Calculations on the surface reaction SiHCl2_ads → SiHCl_ads + Cl_ads on single-crystal W(110) with harmonic transition-state theory on optB88-vdW//rev-vdW-DF2 (remark: the same calculation in rev-vdW-DF2 missed its lab check on barriers; the saddle is mainly another motion than the bond's breaking) yield a log10(k_f/s⁻¹) at 200 °C of 12.1, a log10(k_f/s⁻¹) at 300 °C of 12.2, a log10(k_f/s⁻¹) at 400 °C of 12.2 and a log10 of the reverse rate constant in s⁻¹ at 300 °C, per site at unit coverages of 3.9.